Simulation summary

Q: What does r2SCAN meta-GGA give for rhombohedral AgAsSe₂ (R-3m, rhombohedral)?
A: The number of electrons in occupied 4d states per Ag atom is 9.8, the DOS-weighted average of E − E_VBM over occupied Ag 4d states is -4.07 eV, the number of electrons in occupied 4s states per As atom is 1.9, the DOS-weighted average of E − E_VBM over occupied As 4s states is -10.62 eV, the number of electrons in occupied 4p states per As atom is 2.7 and the number of electrons in occupied 4p states per Se atom is 4.5.

Task: estimate the r²SCAN+U+rVV10 result for HgMn3Cl8 (R-3m).
Answer: me* (DOS) 0.53 m_0, effective density of states in the conduction band at 300 K 9.7e+18 cm⁻³, spacing of the two lowest conduction bands in the spin channel of the CBM 0.43 eV, effective mass (holes) 3.6 m_0, hole density-of-states effective mass 6.4 m_0 and effective density of states in the valence band at 300 K 4.1e+20 cm⁻³

Task: estimate the r2SCAN meta-GGA result for tetragonal BaRhPtIn₂ intermetallic (P4/nmm, tetragonal).
Answer: unscreened Drude plasma energy 3.78 eV, lowest bare plasma energy over all polarisations 2.78 eV, lowest plasmon excitation energy 10.66 eV, −ε1/ε2 at 633 nm 0.58, total solar absorptance of an opaque surface 39 % and visible light transmittance of a 10 nm film 34 %

Q: What does r²SCAN+U+rVV10 give for Cu3(TeO3)2Br2 (C2/m)?
A: The average Bader volume per Cu atom is 10.9 Å3, the average Bader volume per Te atom is 20.9 Å3, the average Bader volume per Br atom is 35.5 Å3 and the average Bader volume per O atom is 13.3 Å3.